Calculated properties

C12H28O4P2PtS4 (P-1) | r²SCAN+rVV10 | atomization energy per atom with SOC 4.19 eV per atom
orthorhombic lutetium tungstate | r²SCAN | atomization energy per atom with SOC 6.66 eV per atom
LaTiPt2Zn (I-4m2) | r²SCAN | atomization energy per atom with SOC 4.98 eV per atom
Rh4IrCu (C2/m) | r²SCAN | atomization energy per atom with SOC 5.19 eV per atom
Cu2HfCl6 (C2/c) | r²SCAN+rVV10 | atomization energy per atom with SOC 3.90 eV per atom
OsOF5 (Pna21) | r²SCAN+rVV10 | atomization energy per atom with SOC 4.00 eV per atom
OsHCl6 (P-1) | r²SCAN+rVV10 | atomization energy per atom with SOC 2.93 eV per atom
La2YTaO7 (Cmcm) | r²SCAN | atomization energy per atom with SOC 7.17 eV per atom
Rb3KW2S8 (P-3m1) | r²SCAN+rVV10 | atomization energy per atom with SOC 4.22 eV per atom
Al2WO6 (P4_2/mnm) | r²SCAN | atomization energy per atom with SOC 6.38 eV per atom
K3HfS3 (C2/m) | r²SCAN+rVV10 | atomization energy per atom with SOC 4.11 eV per atom
Ti2Fe2RhIrAl2 (P-4m2) | r²SCAN | atomization energy per atom with SOC 5.42 eV per atom
Na2CaOsCl8 (P2/m) | r²SCAN+rVV10 | atomization energy per atom with SOC 3.56 eV per atom
RbCrOsO6 (P312) | r²SCAN | atomization energy per atom with SOC 4.82 eV per atom
ScOsH5 (Cmcm) | r²SCAN | atomization energy per atom with SOC 3.72 eV per atom
NaPtF6 (P312) | r²SCAN | atomization energy per atom with SOC 3.35 eV per atom
tantalum(V) fluoride (C2/c) | r²SCAN+rVV10 | atomization energy per atom with SOC 5.46 eV per atom
Hf2ON2 (P1) | r²SCAN | atomization energy per atom with SOC 7.35 eV per atom
Na2MgPt2O6 (C2/m) | r²SCAN | atomization energy per atom with SOC 4.34 eV per atom
copper(II) tantalate (C2/m) | r²SCAN | atomization energy per atom with SOC 6.48 eV per atom
Rb3Y3HfS8 (R-3m) | r²SCAN+rVV10 | atomization energy per atom with SOC 5.19 eV per atom
PtSc7Cl12 (R-3) | r²SCAN | atomization energy per atom with SOC 4.56 eV per atom
Ca2AlTaO6 (I4/m) | r²SCAN | atomization energy per atom with SOC 6.58 eV per atom
scandium tungstate (P2/c) | r²SCAN | atomization energy per atom with SOC 6.58 eV per atom